Simulation summary

formula, symmetry, method, calculated electronic band gap [eV]
CdAsP, No. 24, HSE06, 1.14
KBaInBr4, I212121, G0W0 with spin-orbit coupling, 5.20
Th₂AsON, No. 156, HSE06, 1.50
MgRh4Ir4, I4/mmm, r2SCAN, 0.00